We ran r2SCAN ΔSCF on r2SCAN+rVV10 geometries on a surface Ru atom (bonded to 9 Ru, and to Cl of the adsorbate; 1.2 Å below the adsorbate-free surface's top heavy atom; one of 3 alike) beside reacted SiHCl3 (split into Cl2Si (on O and Ru), H (on Ru) and Cl (on Ru)) on Ru(0001) surface with a 1/4 ML p(2×2) oxygen adlayer in hcp hollow sites (adsorption density 0.99 nm⁻²) (remark: its lab check passed, but had no case like this; other products may be lower) and found that its ruthenium 3d5/2 electron binding energy below the Fermi level after calibration against a single experimental peak is 279.71 eV, its Ru 3d5/2 binding energy shift relative to the substrate peak is -0.28 eV, its Ru 3d5/2 core-level shift excluding final-state screening, relative to the same line of the substrate is -0.25 eV and its screening component of the substrate-referenced ruthenium 3d5/2 binding-energy shift is -0.03 eV.